Task: estimate the r2SCAN result for Zr<sub>4</sub>InN<sub>2</sub> (Cmcm, #63).
Answer: density of states within about 0.4 eV of the Fermi level 0.366 states/eV per atom

Task: estimate the TM result for Nb3In (Pm-3n).
Answer: density of states within about 0.4 eV of the Fermi level 1.326 states/eV per atom

Task: estimate the r2SCAN result for Y<sub>8</sub>Ge<sub>3</sub>SbTe<sub>4</sub> (R-3m, #166).
Answer: density of states within about 0.4 eV of the Fermi level 0.203 states/eV per atom

Q: What does revTPSS give for Sn replacing vanadium (Sn<sub>V</sub>) in CV<sub>2</sub> (P-3m1, #164) (16.7% Sn) (remark: doubtful: the average over energy may be far from the value at the Fermi level itself, and can even change the other way)?
A: The density of states within about 0.4 eV of the Fermi level is 0.553 states/eV per atom.

Q: What does HSE06+D3(BJ) give for Cl replacing Te (Cl<sub>Te</sub>) in Zr<sub>4</sub>S<sub>2</sub>Se<sub>5</sub>Te (P3m1, #156) (1 in 4)?
A: The density of states within about 0.4 eV of the Fermi level is 0.192 states/eV per atom.

Q: What does HSE06 give for BaIr<sub>4</sub>In<sub>6</sub> (I-42m, #121)?
A: The density of states within about 0.4 eV of the Fermi level is 0.502 states/eV per atom.

Task: estimate the r2SCAN result for Hf replacing Nb (Hf<sub>Nb</sub>) in Ti<sub>3</sub>NbGe<sub>8</sub> (C222, #21) (1 in 4).
Answer: density of states within about 0.4 eV of the Fermi level 0.304 states/eV per atom

Q: What does r2SCAN give for Li replacing Ag (Li<sub>Ag</sub>) in LaYAg<sub>2</sub> (Fm-3m, #225) (1 in 16)?
A: The density of states within about 0.4 eV of the Fermi level is 0.858 states/eV per atom.

Task: estimate the SCAN+rVV10 result for Mg4Pd2Sn5 (P2/m).
Answer: density of states within about 0.4 eV of the Fermi level 0.366 states/eV per atom

Q: What does BEEF-vdW give for Fe<sub>2</sub>Ni<sub>7</sub> (P-31m, #162)?
A: The density of states within about 0.4 eV of the Fermi level is 1.087 states/eV per atom, the spin polarisation near the Fermi level is -64.01 % and the largest spin moment on one atom is 2.676 μB.

Q: What does HSE06 give for Mg<sub>3</sub>La<sub>4</sub> (Cmmm, #65)?
A: The density of states within about 0.4 eV of the Fermi level is 1.172 states/eV per atom.

Task: estimate the HSE06 result for Au<sub>6</sub>In<sub>3</sub>Sb<sub>2</sub> (P2<sub>1</sub>/c, #14).
Answer: density of states within about 0.4 eV of the Fermi level 0.273 states/eV per atom

Q: What does PBEsol give for Mg3Y3Hg3TlIn2 (Imm2)?
A: The density of states within about 0.4 eV of the Fermi level is 0.327 states/eV per atom and the energy of mixing from MgYHgTl and MgYHgIn in the F-43m structure is -0.199 meV/atom.

Q: What does PBEsol give for Ba<sub>6</sub>MgPbO<sub>2</sub> (Fm-3m, #225)?
A: The density of states within about 0.4 eV of the Fermi level is 0.747 states/eV per atom, the shear modulus (Hill average) is 16.01 GPa, the Young's modulus (Hill average) is 41.43 GPa, the highest zone-centre vibration of the computed cell is 251.8 cm⁻¹, the Poisson's ratio (Hill average) is 0.294 and the longitudinal speed of sound in a polycrystal is 3.135 km/s.

Task: estimate the HSE06 result for Na replacing Cu (Na<sub>Cu</sub>) in güggenite (MgCu<sub>2</sub>O<sub>3</sub>) (25% Na).
Answer: density of states within about 0.4 eV of the Fermi level 0.163 states/eV per atom

Q: What does LDA give for YZn<sub>2</sub>Al<sub>2</sub> (I4/mmm, #139)?
A: The density of states within about 0.4 eV of the Fermi level is 0.281 states/eV per atom.